amorphous SiO$_{2}$ with 4.1 OH/nm², reaction O-H* + MoCp2H2 → O-MoH(C5H5)2* + H2 (MoCp2H2 = bis(cyclopentadienyl)dihydridomolybdenum) at a full inhibitor layer of (dimethylamino)trimethylsilane (bound by SiMe3(NMe2) + H* → SiC3H9* + C2H7N; 2.8 per nm²), less one molecule per cell,, 1.45 nm² slab cell, gas phase at 10 Pa by transition-state theory on HSE06-D3(BJ)//r2SCAN+rVV10 (remark: not checked against measurements; a spectator ligand has slipped on or left its metal; one patch of a glass that a learned potential made; the slab has a lower form; with estimated vibrations) -> Arrhenius activation energy of the reaction from the adsorbed state at 250 °C 2.64 eV, log10(k/s⁻¹) from the adsorbed state at 250 °C -12.7, log10(k$_{rev}$/s⁻¹) at 250 °C -5.6, log10 of the reactive uptake coefficient at 250 °C -23.0
added Pb atom in a-Pd$_{78}$Cu$_{6}$Si$_{16}$, largest interstitial voids as initial sites, relaxed, arithmetic mean over sites by r2SCAN (remark: not checked against measurements; a learned potential made the glass) -> formation energy in the Pb-rich limit (bulk Pb reference) -0.16 eV, solution energy at the saddle point of the lowest-barrier hop, relative to bulk Pb 1.04 eV
reaction Mo(C6H6)2* → Mo(cyclo[CCHCHCHCHCH])(C6H6)* + H* on Mo(110) precovered with 11.4 H per nm², in-plane cell area 1.75 nm² by harmonic transition-state theory on RPBE//rev-vdW-DF2 (remark: the barrier may be too high, as the path starts above the reactants' lowest state; may be too fast, as any rise to the separated fragments isn't counted; the reactant is unbound in this method, so this means little) -> log₁₀ of the forward rate constant k$_{f}$ (s⁻¹) at 200 °C 8.0, log₁₀ of the forward rate constant k$_{f}$ (s⁻¹) at 300 °C 8.8, log₁₀ of the forward rate constant k$_{f}$ (s⁻¹) at 400 °C 9.4
In-Ga-Zn oxide (amorphous, 1:3:6 metal atomic ratio), Zn atom (bonded to 4 O; 3.31 Å from the defect) at an O vacancy (charge +2; the missing O was bonded to 1 In and 3 Zn; nearest metals Zn at 2.2 Å, In at 2.4 Å, Zn at 2.8 Å, Ga at 3.0 Å and Zn at 3.0 Å) by r2SCAN (remark: such values missed their lab check; a learned potential made the glass) -> ⁶⁷Zn C_Q -22.6 MHz, EFG tensor asymmetry 0.88
HNEtMe adsorbed on Si(100)-(2×1), with one H on each dimer atom, undissociated, 0.85 molecules/nm² by r2SCAN+rVV10 -> Bader net charge on the adsorbed molecule or its fragments 0.00 e, adsorbate-induced shift of the vacuum level -0.35 eV
m-hafnium oxide, vacancy-Sn pair (V$_{O}$–Sn$_{Hf}$), defect charge 0, O site with CN = 3, host d(O–Hf) = 2.04–2.14 Å by r2SCAN (remark: such values missed their lab check, which had only other elements; the frozen core may make Hf's shifts 10 to 20% too large) -> initial-state Hf 4f BE shift vs. pristine bulk (one atom, 2.6 Å from defect center) 0.00 eV, initial-state Hf 4f BE shift vs. pristine bulk (one atom, 2.9 Å from defect center) 0.36 eV, initial-state Hf 4f BE shift vs. pristine bulk (one atom, 3.8 Å from defect center) -0.12 eV, initial-state Hf 4f BE shift vs. pristine bulk (one atom, 4.0 Å from defect center) -0.22 eV, initial-state Hf 4f BE shift vs. pristine bulk (one atom, 4.3 Å from defect center) -0.21 eV
Ti-doped wurtzite Al$_{0.75}$Sc$_{0.25}$N with Ti on 18.8% of cation sites and charge-compensating vacancies on 6.25% of cation sites, unstressed, disorder represented by a single Al$_{24}$Sc$_{12}$Ti$_{9}$N$_{48}$ quasirandom cell by HSE06 (remark: not checked against measurements) -> unit-cell dimension a 3.328 Å, lattice parameter c 4.710 Å
gas-phase reaction TiCl4(OH2) → TiCl4 + H2O by PBE0-D3(BJ) -> Ti-L bond length in the reactant (L = leaving ligand, bound through O) 2.288 Å, total Wiberg-Mayer bond order to the leaving ligand 0.23, relaxed bond stiffness (inverse compliance) of the bond being cleaved 43 N/m, QTAIM charge of the leaving ligand in the reactant 0.04 e, vertical bond dissociation energy, electronic energy only 73 kJ mol⁻¹
dissociation step Mo(NH)(CO)$_{2}$(ad) → Mo(NH)(CO)(ad) + CO(ad) on β-Mo$_{2}$N(001) with mixed Mo/N termination by harmonic transition-state theory on RPBE//rev-vdW-DF2 -> log₁₀ of the forward rate constant k$_{f}$ (s⁻¹) at 200 °C 4.4, log₁₀ of the forward rate constant k$_{f}$ (s⁻¹) at 300 °C 5.8, log₁₀ of the forward rate constant k$_{f}$ (s⁻¹) at 400 °C 6.8, common logarithm of the rate constant of the back reaction in s⁻¹ per site, at 300 °C and unit coverages 6.6
WC (P-6m2), Mo on W's site, rich limits set by the pure elements or spontaneous vacancies, ignoring other compounds by RPBE on r2SCAN geometries (remark: not checked against measurements) -> heat of solution of bulk molybdenum at the W-rich limit 0.04 eV, heat of solution of bulk molybdenum at the C-rich limit -0.36 eV
In-Ga-Zn oxide (amorphous, 2:2:1 metal atomic ratio), O atom (of a hydroxyl; neighbours Zn at 2.10 Å (which has 5 O), In at 2.23 Å (5 O), Ga at 2.30 Å (4 O); H at 0.970 Å; 0.97 Å from the defect) at interstitial H (charge -1; as a hydroxyl; nearest metals Zn at 2.5 Å, Ga at 2.5 Å, In at 2.7 Å, Ga at 2.8 Å and Ga at 2.8 Å) by HSE06 ΔSCF on r2SCAN geometries (remark: a learned potential made the glass; metals trap two of the electrons, and in HSE06 such forms are almost never as stable as charge +1; without the cell's charged background, about 0.2 eV higher per unit of positive charge) -> O 1s binding energy relative to the average for oxygen in the defect-free film 1.10 eV
carbon–technetium neutral-atom pair in isolation, lowest state found, E$_{int}$/V$_{nn}$, with V$_{nn}$ the nuclear repulsion energy by scalar-relativistic r2SCAN (remark: not checked against measurements; r2SCAN's free Tc atom has a configuration that isn't the lowest in CCSD(T)) -> Coulomb screening factor for atoms 0.7 Å apart 0.0334, Coulomb screening factor for atoms 0.8 Å apart 0.0217, Coulomb screening factor for atoms 0.9 Å apart 0.0132, Coulomb screening factor for atoms 1 Å apart 0.00754, Coulomb screening factor for atoms 1.1 Å apart 0.00379, Coulomb screening factor for atoms 1.2 Å apart 0.00129
an extra Al atom in organosilicate glass (SiCOH) with two methyl groups to three Si, charge 0, mean over cells' lowest sites by r2SCAN (remark: not checked against measurements; the glass is a bond-switching model) -> formation energy in the Al-rich limit (bulk Al reference) 2.10 eV, solution energy relative to a free Al atom -1.49 eV
non-crystalline In-Zn oxide of metal composition In:Zn = 2:1, Zn atom (bonded to 4 O; to 5 O without the defect; 2.76 Å from the defect) at interstitial H (charge +1; as a hydroxyl; nearest metals In at 2.6 Å, In at 2.6 Å, Zn at 2.7 Å, Zn at 2.8 Å and Zn at 3.0 Å) by LAK on r2SCAN geometries (remark: such values missed their lab check; a learned potential made the glass; includes a lasting rearrangement of the glass) -> ⁶⁷Zn C_Q -9.4 MHz
corundum (alumina), diffusion of O-site N via O vacancies, path: the lowest for long-range travel, charge -1 by DD-r2SCAN (remark: not checked against measurements) -> diffusion barrier 5.56 eV
a shorted capacitor of tetragonal (P4mm) PbTiO3 (001) between Ir-ended IrAl(001) electrodes, 16 cation planes thick, ending in TiO2 below and PbO above, CsCl-type IrAl strained to fit the film, abrupt single-domain model, polarized toward the top interface by LDA on r2SCAN+rVV10 geometries (remark: the same calculation in HSE06 missed its lab check; the electrode is strained by up to 8.3%) -> n-type SBH (polarization away from the interface) 0.56 eV, n-type SBH (polarization into the interface) 0.52 eV, Schottky barrier for holes Φ$_{Bp}$ (P away from the contact) 1.08 eV, hole Schottky barrier height with polarization pointing toward the interface 1.12 eV